Computed values

Formula & Symmetry & measured & Functional & Calculated band gap [eV] \\
\hline
alpha-alumina & R3̄c & band gap 8.7 eV (α, single crystal) & GW (G0W0@r2SCAN) & 9.64 \\